Sr₂NbMoO₆ (space group P2₁/c) by r2SCAN+U => bulk over shear modulus 2.07, longitudinal sound speed 6.91 km/s, transverse sound speed 3.74 km/s, mean sound speed 4.18 km/s, Debye temperature 527 K, minimum lattice thermal conductivity 1.4 W/(m K)